DFT-r2SCAN gives ordered Cd0.5Hg0.25Zn0.25Te (P-42m, #111) a calculated largest eigenvalue gap in the neighborhood of the Fermi level of 0.756 eV and a calculated E_gap (HOMO-LUMO) of 0.756 eV.
DFT-HSE06 predicts that ordered Sn0.6Ge0.4 (Cm, #8) has an electronic density of states near the Fermi level (within about 0.4 eV) of 0.047 states/eV per atom.
DFT-HSE06 predicts that a Ge-for-B substitution (GeB) in AlBGaN3 (P2_1, #4) (1 in 6) (remark: doubtful: it includes the strain energy of another functional's geometry) has a ΔE_sub of 4.93 eV.
DFT-r2SCAN gives a (100)-oriented MoTa2 surface (C2/m, #12) (4.0 Å film) a ⟨d_NN⟩ of 2.527 Å, a film thickness (nucleus to nucleus) of 2.463 Å and a shortest nearest-neighbor distance of 2.318 Å.
mBEEF gives HfNiP (Pnma) an electronic density of states near the Fermi level (within about 0.4 eV) of 0.471 states/eV per atom.
DFT-r2SCAN predicts that InMg7 (Fm-3m, #225) has an a of 8.970 Å.
optB86b-vdW gives ordered Mg0.375Zn0.625O (R3m, #160) a calculated largest eigenvalue gap in the neighborhood of the Fermi level of 1.184 eV and a calculated E_gap (HOMO-LUMO) of 1.184 eV.
DFT-HSE06 predicts that a (001)-oriented Fe3N2 surface (Pnma, #62) (16.5 Å film) has a vacuum work function of 4.37 eV.
rVV10 gives a sheet of NbSn2S4Se2 (C2/m) (2 layers) an electronic density of states near the Fermi level (within about 0.2 eV) of 0.241 states/eV per atom.
MS-B86bl gives LaIrZn (P-62m) a formation energy of -0.54 eV/atom.
mBEEF gives a Ge-for-Al substitution (Ge(Al)) (next to 8 Al and 4 V) in Al6TaV (P4/mmm, #123) (16.7% Ge) an electronic density of states near the Fermi level (within about 0.4 eV) of 0.444 states/eV per atom.
DFT-r2SCAN gives CsRbTe (P4/nmm) a compression modulus of 12 GPa.
DFT-r2SCAN predicts that a (100)-oriented RuSc2Zn4 surface (P4/nmm, #129) (16.7 Å film) has a specific surface energy of 1.59 J/m^2.
r2SCAN+SOC gives an Ir-for-Rh substitution (IrRh) in RhSn2 (I4/mcm, #140) (1 in 8) a ΔE_sub of 0.54 eV.
HSEsol gives CaPPt (P-3m1, #164) (remark: doubtful) an electronic density of states near the Fermi level (within about 0.4 eV) of 0.458 states/eV per atom.
DFT-PBEsol gives a (11-20)-oriented CdO3Sr2 surface (P-3m1, #164) (10.6 Å film) an E_vac − E_VBM of 3.77 eV.